Simulation summary

* Ga4 Nb3 O16 Ta1 (C2): DFT-PBEsol (remark: doubtful) harmonic average of the effective mass of holes over crystal directions 2.091 m₀